ZnGeP2 (space group Fdd2) / sX-LDA / 50th-percentile optical transition energy 4.610 eV
GaPdRhFe (space group F$\bar{4}$3m) / RPA@PBEsol (remark: doubtful: it includes the strain energy of another functional's geometry) / E$_f$ -0.47 eV/atom
PuAl3 (space group R-3m), +3.6% uniaxial strain along [11-20] / HSE06 (remark: not the ground state) / net spin moment 1.28 Bohr magnetons per atom
Bi2InO4F (space group C2/m) / r2SCAN / V/N 14.1 Å^3/atom
ZnNi$_9$As$_2$ (space group P4/mmm) / r2SCAN / V/N 11.1 Å^3/atom
HfCoGe (space group Pnma) / N12 (remark: doubtful: it includes the strain energy of another functional's geometry) / E$_f$ -0.86 eV/atom
FeCo6Ga3 (space group P21/m) / PBEsol / softest optical mode frequency at q = 0 (negative if unstable) 100.6 cm-1
Al$_3$NiRhPt (space group P4mm) / SevenNet-l3i5 (machine-learned potential) / V/N 13.5 Å^3/atom
MnCuNaSe$_2$ (space group Cm) / N12 / theoretical band gap E$_g$ 0.65 eV
ZrTa6C7 (space group C2/m), +2% biaxial strain in the (001) plane / r2SCAN / largest Zr–ligand distance in the first coordination shell 2.336 Å / out-of-plane strain normal to (001) -1.207 %
AuNiAg$_2$ (space group P4/mmm), at 4.5 GPa / PBEsol / V/N 14.7 Å^3/atom
Sn$_2$CuAg$_2$ (space group C2/m), on the lattice of Ag2CuAl2 / SOGGA / D(E) averaged from about 0.2 eV below to about 0.2 eV above E$_F$ 0.288 states/eV per atom
C$_2$H$_3$As (space group Cmc2$_1$) / rVV10 / hole effective mass m$_h$* harmonically averaged over directions 1.601 m0
PtCo5Al6 (space group Cmmm) / PET-OMat-S (machine-learned potential) / V/N 12.2 Å^3/atom
Co2InAg3Al4 (space group Amm2) / r2SCAN / D(E) averaged from about 0.2 eV below to about 0.2 eV above E$_F$ 0.267 states/eV per atom / electron spin polarization in an energy window around E$_F$ 2.55 % / largest single-site spin moment (m$_{max}$) 0.777 μ_B
TaVSi (space group I4/mmm) / GAM / D(E) averaged from about 0.2 eV below to about 0.2 eV above E$_F$ 0.827 states/eV per atom
C$_2$Cl$_2$FNS (space group P2$_1$2$_1$2$_1$), +3.6% biaxial strain in the (001) plane, other dimensions held / rVV10 / energy difference ΔE with respect to the unstrained lattice 3.247 meV per atom / direction-averaged in-plane stress σ$_{ip}$ (positive for tension) 0.635 GPa
AsS (space group C2/c) / r2SCAN (remark: doubtful) / electron effective mass 0.66 m0
Sn$_4$Au$_2$Cu (space group R$\bar{3}$m) / HSE06 (remark: doubtful: it includes the strain energy of another functional's geometry) / E$_f$ -0.06 eV/atom
Y6WO12 (space group R-3) / PBEsol (remark: doubtful) / hole effective mass m$_h$* harmonically averaged over directions 2.103 m0
SnRh$_2$Np$_2$ (space group P4/mbm) / PET-OMat-S (machine-learned potential) / bulk elastic modulus 115 GPa
NiPd$_4$RuSi$_3$ (space group Amm2) / r2SCAN (remark: without LO-TO splitting) / top zone-centre optical mode 385 cm-1
CuAu$_2$Y$_3$Mg$_3$ (space group P$\bar{6}$2m) / r2SCAN / unit-cell edge length a 7.586 Å / c 4.006 Å / mass per unit volume 6.630 g cm⁻³ / mean nearest-neighbour distance 2.871 Å / minimum first-shell distance around Cu 2.702 Å / largest Cu–ligand distance in the first coordination shell 2.702 Å
RuNiCo$_2$Mo$_4$ (space group Pmm2) / PBEsol / softest optical mode frequency at q = 0 (negative if unstable) 38.99 cm-1